Simulation summary

Crystal & Symmetry & Case & Functional & Remark & Result \\
\hline
MnPd$_{5}$Si & P4/mmm & ε$_{biax}$ = +2.4% in the (001) plane & MACE-MPA-0 (machine-learned potential) & - & energy relative to the unstrained cell 11.36 meV/atom; mean in-plane stress, positive in tension 4.686 GPa \\
Hg$_{3}$Zn$_{3}$S$_{4}$Se$_{2}$ & P3m1 & uniaxial strain ∥ [11$\bar{2}$0]: +1.5%, transverse dimensions constant & Stillinger-Weber (force field) & - & energy relative to the unstrained cell 1.824 meV/atom; uniaxial stress, positive in tension 1.666 GPa \\
Sn$_{4}$Ta$_{4}$TeSe$_{3}$ & I4mm & ε$_{biax}$ = -2% in the (001) plane & HSE06+D3(BJ) & doubtful & energy relative to the unstrained cell 4.816 meV/atom \\
ilmenite-type ZnSnO$_{3}$ & - & uniaxial strain ∥ [0001]: +1%, transverse dimensions constant & rigid-ion Morse (force field) & - & energy relative to the unstrained cell 0.796 meV/atom; uniaxial stress, positive in tension 2.240 GPa \\
PF3 & Ama2 & +1.5% biaxial strain in the (100) plane & rev-vdW-DF2 & - & energy relative to the unstrained cell -0.447 meV/atom; mean in-plane stress, positive in tension 0.242 GPa \\
weberite-type Ag$_{2}$Te$_{2}$O$_{7}$ & - & ε$_{biax}$ = +0.75% in the (001) plane & DFT (r2SCAN) & - & energy relative to the unstrained cell 0.905 meV/atom; mean in-plane stress, positive in tension 1.682 GPa \\
Ta$_{4}$IrCu$_{3}$ & Pmmm & uniaxial strain ∥ [010]: +0.75% & SevenNet-0 (machine-learned potential) & - & energy relative to the unstrained cell 0.157 meV/atom; uniaxial stress, positive in tension 0.444 GPa \\
Ag$_{3}$NO$_{3}$Se & R3c & uniaxial strain ∥ [1$\bar{1}$00]: +1.5%, transverse dimensions constant & DFT (r2SCAN) & - & energy relative to the unstrained cell 0.538 meV/atom; uniaxial stress, positive in tension 1.108 GPa \\
SrAg2SnS3Se & P1 & +0.75% uniaxial strain along [010] & DFT (PBEsol) & - & energy relative to the unstrained cell 0.120 meV/atom; uniaxial stress, positive in tension 0.244 GPa \\
BiSb$_{3}$SeTe$_{5}$ & - & sheet, +4% in-plane uniaxial strain perpendicular to the shortest lattice vector & MACE-MPA-0 (machine-learned potential) & - & energy relative to the unstrained cell 6.399 meV/atom; uniaxial stress, positive in tension 1.518 N/m \\
karrooite (MgTi$_{2}$O$_{5}$) & - & ε$_{biax}$ = -0.8% in the (010) plane & PET-OMAD-S (machine-learned potential) & - & energy relative to the unstrained cell 1.244 meV/atom; mean in-plane stress, positive in tension -2.250 GPa \\
hexagonal BaTiSe$_{3}$ & - & uniaxial strain ∥ [0001]: +2% & PET-OMAD-S (machine-learned potential) & - & energy relative to the unstrained cell 2.616 meV/atom; uniaxial stress, positive in tension 1.682 GPa \\
Fe5CoNi2 & I4/mmm & -1% biaxial strain in the (001) plane & MEAM (force field) & - & energy relative to the unstrained cell 1.530 meV/atom; mean in-plane stress, positive in tension -2.217 GPa \\
RuCu$_{3}$Al$_{8}$ & C222 & +3.6% biaxial (010) strain at constant perpendicular cell length & DFT (PBEsol) & doubtful & energy relative to the unstrained cell 26.43 meV/atom \\
IrRu$_{5}$ & Cmmm & ε$_{biax}$ = -3% in the (001) plane & PET-OMAD-S (machine-learned potential) & - & energy relative to the unstrained cell 51.19 meV/atom; mean in-plane stress, positive in tension -21.31 GPa \\
Al$_{8}$PAs$_{5}$Sb$_{2}$ & R3m & ε$_{biax}$ = +0.5% in the (11$\bar{2}$0) plane & PET-OMat-S (machine-learned potential) & - & energy relative to the unstrained cell 0.489 meV/atom; mean in-plane stress, positive in tension 0.649 GPa \\